Simulation summary

Within PBE, ScInGaAlN4 (P2/m) is found to have an energy of mixing from ScIn2AlN4 and ScGa2AlN4 in the P2/m structure of -6.357 meV/atom.